First-principles data

Within PBEsol, MoSi₄C₅ (space group No. 156) (uniaxially strained by +0.8% along [112̄0]) is found to have a cell volume per atom of 11 Å³/atom.

ScSi3 (space group Pm-3m) was studied in PBE, where its density equals 3.440 g/cc, its mean nearest-neighbor separation equals 2.804 Å, its unit cell dimension a equals 3.966 Å and its Si-site bond length averaged over the 12 nearest neighbours equals 2.804 Å.

hafnium silicate (space group No. 115) was studied in r2SCAN (remark: doubtful: it includes the strain energy of another functional's geometry), where its formation energy equals -2.9 eV/atom. In the lab, HfSiO4 (hafnon (zircon structure), I41/amd) shows a formation enthalpy of -2050.6 kJ/mol, or -3.5422 eV/atom (298 K, drop solution calorimetry).

Within PET-OMat-S (machine-learned potential), TaInAs (space group No. 5) (remark: without LO-TO splitting) is found to have a highest-frequency Γ mode without LO–TO splitting of 225 1/cm.